DFT results

Ta3Nb (No. 65)
functional: r²SCAN
density: 14.58 g/cc
mean NN distance: 2.861 Å
a-axis lattice constant: 3.309 Å
b: 4.684 Å
c lattice constant: 9.341 Å
average distance from the Ta site to its first coordination shell: 3.012 Å

L12 NiPt3 (Pm-3m), -3.6% biaxial strain in the (110) plane, other dimensions held
functional: PBE+rVV10L
electronic DOS in a window of about ±0.4 eV centered on the Fermi energy: 1.371 states/eV per atom
largest atomic spin magnetic moment: 0.740 μB

B5AlN3Sb3 (No. 6)
functional: PET-OMAD-S (machine-learned potential)
volume: 14.9 A^3/atom

disilicon hexabromide (No. 12)
functional: rev-vdW-DF2
theoretical min. direct gap: 3.820 eV

Ag2CuAl (P3m1)
functional: PBE
density: 8.001 g/cc
mean NN distance: 2.668 Å
a-axis lattice constant: 2.876 Å
c lattice constant: 8.872 Å
average of the 12 shortest interatomic distances from the Al site: 2.775 Å

zinc-blende ZnS (No. 216), ε_biax = -3.6% in the (001) plane, all other strains zero
functional: LDA
theoretical Eg: 2.35 eV
experiment: ZnS (sphalerite, F-43m): band gap = 3.8 eV (p-type)

NbMnS4 (No. 38), (100) biaxial strain, ε = +2.4%
functional: rev-vdW-DF2
volume: 18.7 A^3/atom

SnSi3O8 (No. 10)
functional: r²SCAN
density: 5.200 g/cc
mean NN distance: 1.806 Å
a-axis lattice constant: 4.302 Å
b: 2.809 Å
c lattice constant: 8.747 Å
lattice angle β of the conventional cell: 90.33 °